First-principles data

the Σ = 5 (210) symmetric tilt boundary about [001] in fcc copper decorated with substitutional magnesium (one Mg atom per 0.14 nm² of boundary, pulled along its normal at 0 K with the lateral lattice held, 30-site bicrystal 3.6 Å across at its narrowest with boundaries 12 Å apart, strain counted from the clean bicrystal's length) was studied in r²SCAN, where its interatomic distance of the Cu-Cu pair the load elongates most, at 0% strain equals 2.38 angstrom and its distance from the center of the largest void to the nearest nucleus at 0% strain equals 2.1 angstrom.